| Compound | Symmetry | Method | Formation energy [eV per atom] |
|---|---|---|---|
| double perovskite Sr2EuSbO6 | - | r²SCAN | -2.74 |
| β-Sr2CrO4 | Pna2_1 | r2SCAN+U | -2.80 |